WVC2 (R3m) by MACE-MPA-0 (machine-learned potential) (remark: without LO-TO splitting) → highest optical phonon frequency at Γ 589 1/cm
Ga2NP (R3m) by PET-OMAD-S (machine-learned potential) (remark: without LO-TO splitting) → highest optical phonon frequency at Γ 561 1/cm